First-principles data

DFT (LDA) gives the (110) surface of K2NaCl3 (space group I4/mmm) (6.2 Å film) a calculated bandgap energy of 4.63 eV.
revPBE predicts that a nanosheet of NbMoS4 (space group No. 8) (2L) has a work function φ of 5.97 eV.
PBE0@PBE gives BaSnHfZrO6 (space group No. 42) a calculated bandgap energy of 4.93 eV.
DFT-PBE predicts that a Ga_In (q = 0) center in In2GaAlO6 (space group No. 187) (30-atom supercell, referenced to the pure elements) has a formation energy E_f of -0.36 eV.
r²SCAN+rVV10 gives Ag substituting for Zn in C15 MgZn2 (space group Fd-3m) (1 in 16) (remark: doubtful: it includes the strain energy of another functional's geometry) a substitution energy E_sub of -0.09 eV.
CHGNet 0.3.0+D3(BJ) (machine-learned potential) predicts that ZrWO5 (space group Cc) has a compression modulus of 84 GPa.
DFT-PBEsol gives a ZrGeSb(100) slab (space group No. 129) (slab thickness = 9.5 Å) a mean nearest-neighbour distance of 2.793 angstrom, a film thickness measured between the outermost atomic centers of 7.652 angstrom and a shortest nearest-neighbor distance of 2.624 angstrom.
DFT-PBEsol gives YRu2Si2 (space group No. 139) a density of electronic states g(E) within roughly 0.2 eV on either side of the Fermi level of 0.531 states/eV per atom.
DFT (LDA) gives Sn2Pb2P2BrCl (space group No. 10) an E_form of -0.53 eV/atom.
r²SCAN+rVV10 predicts that a nanosheet of AlB5N6 (space group No. 8) (2L) (remark: doubtful) has a conduction band minimum below the vacuum level of 2.54 eV.
PBEsol+D3 gives a nanosheet of CuSnO2 (space group No. 99) (2L) (remark: doubtful) a work function φ of 5.10 eV.
DFT (r2SCAN) gives a GaAl2As3(100) slab (space group No. 44) (slab thickness = 12.1 Å) a valence band maximum below the vacuum level of 5.47 eV.